DFT results

At the r2SCAN+rVV10 level, monoclinic C₂H₁₀Cl₂N₂ (space group P2₁/c, No. 14) shows a B/G ratio of 2.52, a P-wave velocity VP of 4.68 km/s, a transverse sound velocity of 2.39 km/s, an average sound velocity of 2.67 km/s, a TD of 381 K and a κph,min of 1.2 W m⁻¹ K⁻¹.
According to r²SCAN, tetragonal Ta-V-Ru compound TaV₂Ru₃ (space group P4/mmm, No. 123) has a mean ε2 over 800–2500 nm (interband only, no Drude term) of 45.
According to r2SCAN+rVV10, monoclinic C₄H₅CoN₉ (space group P2₁/c, No. 14) has a B/G ratio of 2.46, a P-wave velocity VP of 4.57 km/s, a transverse sound velocity of 2.34 km/s, an average sound velocity of 2.63 km/s, a TD of 360 K and a κph,min of 1.1 W m⁻¹ K⁻¹.
At the r2SCAN shifted to the HSE06 gap level, orthorhombic barium strontium molybdenum nitride Ba₃Sr₃Mo₂N₈ (space group P2₁2₁2₁, No. 19) shows a direct absorption onset at α = 1 μm⁻¹ of 3.19 eV, a calculated blueshift of the absorption onset from the bandgap of 0.06 eV, a direct absorption onset at α = 10 μm⁻¹ of 3.48 eV, a linear absorption coefficient (direct transitions, 589 nm) of 0.00 per μm and an ideal solar conversion efficiency of a 0.5 micron thick PV cell without phonon-assisted absorption of 2.9 %.